PBE0@PBE gives willemite-II Si3N4 in I-43d a theoretical band gap of 6.2 eV. Measurements on Si3N4 (amorphous) find a band gap of 5.0 eV (298 K).
DFT-PBE predicts that GeSi₂N₄ in Imma has a theoretical band gap of 2.0 eV.